crystal & space group & system & functional & result \\
\hline
MgAg2GeTe4 & P1 & - & r²SCAN & E − E(I$\bar{4}$2m ordering) -0.036 meV/atom \\
Al$_3$B$_3$N$_3$P$_2$Sb & P31m & +1.5% biaxial strain in the (0001) plane & DD-r²SCANH & calculated band gap E$_g$ 1.39 eV \\